Computed values

1. glassy InGaZnO₄, Ga atom (with a share of the trapped electrons; neighbours O at 1.89, 1.89 and 1.91 Å; nearest metal Zn at 2.40 Å; 2.42 Å from the defect) at an O vacancy holding one H (charge -1; as H on metal; the missing O was bonded to 2 Ga and 2 Zn; nearest metals Zn at 2.0 Å, Ga at 2.0 Å, Zn at 2.0 Å, Ga at 2.4 Å and Zn at 3.3 Å): HSE06 on r2SCAN geometries (remark: such values missed their lab check; a learned potential made the glass; metals trap two of the electrons, and in HSE06 such forms are almost never as stable as charge +1) ⁷¹Ga QCC (C_Q) 15.1 MHz, quadrupolar asymmetry parameter ηQ 0.56